Q: What does DFT-r2SCAN give for LaO₃Sr₂ in I4/mmm?
A: The net moment is 0.00 μB per atom.

Q: What does DFT-r2SCAN give for Chevrel-phase MgMo₃Se₄ in P1̄?
A: The net moment is 0.00 μB per atom.

Task: estimate the DFT-r2SCAN result for MoO₄Sn in Cmmm (remark: the magnetic order is undecided).
Answer: net moment 0.33 μB per atom

Q: What does DFT-r2SCAN give for CsO₃Ta in P4mm?
A: The net moment is 0.00 μB per atom.

Task: estimate the r²SCAN+rVV10 result for CoGa₂Ni in Fm3̄m.
Answer: net moment 0.34 μB per atom

Task: estimate the DFT-r2SCAN result for LaOF in F-43m.
Answer: net moment 0.00 μB per atom

Task: estimate the DFT-r2SCAN result for AlBa₂BiS₅ in Pnma.
Answer: net moment 0.00 μB per atom

Q: What does DFT-HSE06 give for Al₃Na₃Ni₂Si₁₄ in R3̄m?
A: The net moment is 0.00 μB per atom.